| Crystal | Space group | Method | Remark | Atomic volume [Å³ per atom] |
|---|---|---|---|---|
| Al4NiCo2Ru | P4/mmm, tetragonal | r²SCAN | doubtful | 12 |